r2SCAN meta-GGA predicts that K interstitial in a-AlN (charge state +1, E<sub>F</sub> at midgap, averaged over the lowest-energy site of each cell) (remark: not checked against measurements; a learned potential made the glass; the glass settled further in some cells) has an insertion energy relative to bulk K of 1.11 eV and a formation energy with μ_K set to the energy of an isolated K atom of 0.26 eV. r²SCAN on r²SCAN+rVV10 geometries predicts that one H2 molecule in low-k organosilicate glass (SiCOH) with a 2:3 CH3:Si ratio (Si<sub>27</sub>C<sub>18</sub>O<sub>45</sub>H<sub>54</sub> supercell) (lowest-energy solute site in one amorphous cell, centred 2.75 Å from the nearest atom of the solute-free host, minimum solute–host separation r(H–H) = 2.59 Å) (remark: not checked against measurements; the glass is a bond-switching model) has a solution energy (relative to the free gas, negative if bound) of -0.02 eV. rev-vdW-DF2 on r²SCAN+rVV10 geometries predicts that one CO molecule in amorphous hydrogenated silicon carbide (a-SiC:H) containing 42 at.% hydrogen (Si<sub>40</sub>C<sub>44</sub>H<sub>60</sub> model) (lowest-energy site in one cell, centered 2.08 Å from the nearest atom of the pristine glass, shortest contact C–H 2.01 Å) (remark: not checked against measurements; the glass is a bond-switching model; for the intact gas, which may also react with the glass) has a solution energy (relative to the free gas, negative if bound) of 0.36 eV. r²SCAN+rVV10 on rescaled r²SCAN geometries predicts that one nitrogen atom captured by a single vacancy in platinum (Fm-3m) (N adjacent to 4 Pt, relative to the vacancy-free host and N<sub>2</sub> gas) (remark: not checked against measurements; run without spin, though r2SCAN would give the crystal moments; a site further from the vacancy may bind it more) has a solution energy E<sub>sol</sub> excluding zero-point energy of 2.55 eV and a solution energy including r2SCAN zero-point energy of 2.60 eV. RPBE on r²SCAN geometries predicts that a Co<sub>W</sub> center in tungsten mononitride (Pm-3m) (rich limits from the elemental reference phases or the onset of spontaneous vacancy formation, neglecting secondary compound phases) (remark: not checked against measurements) has a solution energy of Co under W-rich conditions, relative to bulk Co of 1.99 eV and a solution energy of Co under N-rich conditions, relative to bulk Co of 1.52 eV. r²SCAN+rVV10 predicts that one He atom in Si<sub>4</sub>O<sub>5</sub>N<sub>2</sub> (amorphous) (lowest-energy site in one cell, centered 2.78 Å from the nearest atom of the pristine glass, shortest contact He–O 2.80 Å) (remark: not checked against measurements; a learned potential made the glass) has a solution energy (relative to the free gas, negative if bound) of -0.03 eV and a ZPE correction to the solution energy of 0.02 eV. PBEsol on r²SCAN geometries gives Au interstitial in a-W<sub>4</sub>N (initially placed in the largest voids and relaxed, averaged over sites) (remark: not checked against measurements; a learned potential made the glass) an insertion energy relative to bulk Au of 1.06 eV. r²SCAN+rVV10 gives one NH3 molecule in SiO<sub>2</sub> (amorphous) (lowest-energy site in one cell, centered 2.22 Å from the nearest atom of the pristine glass, shortest contact N–Si 2.02 Å) (remark: not checked against measurements; a learned potential made the glass) a solution energy (relative to the free gas, negative if bound) of -0.64 eV and a ZPE correction to the solution energy of 0.16 eV. optB86b-vdW on r²SCAN geometries gives Mo on Ti's site in TiB2 (P6/mmm) (remark: not checked against measurements; may not be converged with the cell's size) a dissolution energy of Mo with elemental bulk Mo and Ti as reference states of 1.88 eV. PBEsol on r²SCAN geometries gives P interstitial in a-TiN (initially placed in the largest voids and relaxed, averaged over sites) (remark: not checked against measurements; a learned potential made the glass) an insertion energy relative to bulk P of -0.41 eV. r2SCAN meta-GGA predicts that a Mo<sub>Al</sub> center in nickel monoaluminide (Pm-3m) (remark: not checked against measurements) has a dissolution energy of Mo with elemental bulk Mo and Al as reference states of 2.45 eV. r2SCAN meta-GGA predicts that an extra La atom in amorphous Ta2O5 (charge +3, Fermi level at mid-gap, mean over cells' lowest sites) (remark: not checked against measurements; a learned potential made the glass; the glass settled further in some cells) has an insertion energy relative to bulk La of -7.71 eV and a formation energy with μ_La set to the energy of an isolated La atom of -11.64 eV. PBEsol on r²SCAN geometries predicts that an Al<sub>N</sub> center in Ta<sub>4</sub>N<sub>3</sub> (I4/mmm) (ordered alloy, preferred inequivalent site, μ upper bounds from elemental references or spontaneous vacancy formation, without competing compounds) (remark: not checked against measurements) has a solution energy of Al under Ta-rich conditions, relative to bulk Al of 5.70 eV and a solution energy of Al under N-rich conditions, relative to bulk Al of 7.04 eV. r2SCAN meta-GGA predicts that Ta on Co's site in CoSi2 (Fm-3m) (rich limits set by the pure elements or spontaneous vacancies, ignoring other compounds) (remark: not checked against measurements) has a solution energy of Ta under Co-rich conditions, relative to bulk Ta of 2.91 eV and a solution energy of Ta under Si-rich conditions, relative to bulk Ta of 1.68 eV. RPBE on rescaled r²SCAN geometries gives the bound C–vacancy pair, with the vacancy on the Al site, in trinickel aluminide (Pm-3m) (C uptake from CH<sub>4</sub> with H<sub>2</sub> evolution, at a site bordered by 6 Ni, counting the cost of creating the vacancy by moving one Al to its elemental phase) (remark: not checked against measurements; run without spin, though r2SCAN would give the crystal moments) a solution energy E<sub>sol</sub> excluding zero-point energy of 4.45 eV and a solution energy including r2SCAN zero-point energy of 3.93 eV. r2SCAN meta-GGA predicts that interstitial Cu in a bond-switching model of normal-density amorphous SiO<sub>2</sub> (charge state +2, E<sub>F</sub> at midgap, averaged over the lowest-energy site of each cell) (remark: not checked against measurements; the glass is a bond-switching model) has an insertion energy relative to bulk Cu of 4.86 eV and a formation energy with μ_Cu set to the energy of an isolated Cu atom of 0.96 eV.